Calculated properties

a-InGaZnO₄ (cooling rate 270 K/ps), O atom (bonded to 1 In, 1 Ga and 1 Zn; 3.51 Å from the defect) at interstitial H (charge +1; as a hydroxyl; nearest metals In at 2.6 Å, In at 2.7 Å, In at 2.8 Å, Ga at 2.8 Å and Zn at 2.9 Å); r2SCAN meta-GGA (remark: such values missed their lab check; a learned potential made the glass; includes a lasting rearrangement of the glass); ¹⁷O quadrupolar coupling constant C_Q: 4.60 MHz; EFG tensor asymmetry: 0.80